Calculated properties

When NiPtCoAl (Pmmm, no. 47) (+1% uniaxial strain along [001]) is calculated with GGA-PBEsol, the N(E) within ~0.2 eV of E_F is 1.028 states/eV per atom, the mean Fermi velocity ⟨v_F⟩ is 2.301 10⁵ m/s, the spin polarization near the Fermi level is -62.92 %, the largest local spin magnetic moment μ_spin is 1.270 μB, the strain energy is 0.491 meV atom⁻¹ and the σ_uniaxial (tensile > 0) is 1.272 GPa.
We ran GGA-PBEsol on Al4Ni (I4/mmm, no. 139) and found that its N(E) within ~0.2 eV of E_F is 0.346 states/eV per atom, its Drude plasma energy ħω_p averaged over directions is 8.011 eV, its in-plane Drude plasma frequency is 8.653 eV, its ħω_p,c is 6.542 eV, its direction-averaged ρλ is 8.135 10⁻¹⁶ Ω m² and its basal-plane ρλ is 7.141 10⁻¹⁶ Ω m².
When VTl2CS (P-6m2, no. 187) is calculated with r²SCAN, the N(E) within ~0.2 eV of E_F is 0.169 states/eV per atom, the spin polarization near the Fermi level is 43.71 % and the largest local spin magnetic moment μ_spin is 1.044 μB.
We ran DFT-LDA on Bi2ReBa (I-4m2, no. 119) and found that its N(E) within ~0.2 eV of E_F is 0.835 states/eV per atom.
We ran DFT-LDA on Pt3Cu (Cmmm) and found that its N(E) within ~0.2 eV of E_F is 0.816 states/eV per atom.
When MoWN2 (Pmma, no. 51) (+3% uniaxial strain along [010], other dimensions held) is calculated with GGA-PBE, the N(E) within ~0.2 eV of E_F is 0.436 states/eV per atom, the strain energy is 15.89 meV atom⁻¹ and the σ_uniaxial (tensile > 0) is 16.42 GPa.
When PbGe (F-43m, no. 216) is calculated with DFT-LDA, the N(E) within ~0.2 eV of E_F is 0.164 states/eV per atom and the mean Fermi velocity ⟨v_F⟩ is 8.216 10⁵ m/s.
When disilver telluride (F-43m, no. 216) (at 1 GPa) is calculated with GGA-PBE (remark: doubtful: the average over energy may be far from the value at the Fermi level itself, and can even change the other way), the N(E) within ~0.2 eV of E_F is 0.113 states/eV per atom.
We ran GGA-PBEsol on Ga2Ca (P63/mmc, no. 194) (at 1 GPa) and found that its N(E) within ~0.2 eV of E_F is 0.122 states/eV per atom.
We ran r2SCAN+rVV10 on Pt2GeNi (Pmn21) (on the lattice of Pt2GeSi) and found that its N(E) within ~0.2 eV of E_F is 0.796 states/eV per atom.
When PtPd3Ge2Si2 (Pm) is calculated with LAK, the N(E) within ~0.2 eV of E_F is 0.230 states/eV per atom.
When Li2Br3 (R-3c, no. 167) is calculated with DFT-LDA, the N(E) within ~0.2 eV of E_F is 1.040 states/eV per atom.
When LaAgCu (P-6m2) is calculated with GGA-PBE, the N(E) within ~0.2 eV of E_F is 0.717 states/eV per atom and the mean Fermi velocity ⟨v_F⟩ is 4.785 10⁵ m/s.
When Y2PCl3 (P4/mmm) (-4.5% biaxial strain in the (100) plane) is calculated with DFT-LDA, the N(E) within ~0.2 eV of E_F is 0.223 states/eV per atom.
When Al6WTi (P4/mmm, no. 123) is calculated with GGA-PBE, the N(E) within ~0.2 eV of E_F is 0.351 states/eV per atom, the G_VRH is 91.95 GPa, the E_Hill is 221.2 GPa, the elastic stiffness coefficient c11 is 207.7 GPa, the elastic stiffness coefficient c12 is 114.4 GPa and the elastic stiffness coefficient c13 is 52.64 GPa.
When SnRuSr2O6 (C2/m, no. 12) is calculated with GGA-PBE, the N(E) within ~0.2 eV of E_F is 0.502 states/eV per atom, the spin polarization near the Fermi level is -99.88 % and the largest local spin magnetic moment μ_spin is 1.396 μB.